Computed values

Within PET-OMat-S (machine-learned potential), AuAg (R-3m) is found to have a bulk modulus B of 109 GPa. Within rVV10, intermetallic Hf2Zr4FeSn2 (Amm2, #38) (remark: doubtful: it includes the strain energy of another functional's geometry) is found to have a heat of formation of -0.30 eV per atom. Bi2O3 (P-421c) (+0.5% biaxial strain in the (001) plane) was studied in r2SCAN meta-GGA, where its m_h* (harmonic average over directions) equals 2.221 m_e, its ΔE vs. the undeformed cell equals 0.051 meV atom⁻¹ and its mean in-plane stress (negative in compression) equals 0.419 GPa. Within vdW-DF3-opt1, strontium calcium phosphide (SrCaP4) (C2, #5) is found to have an average DOS within approximately ±0.2 eV of the Fermi level of 0.226 states/eV per atom.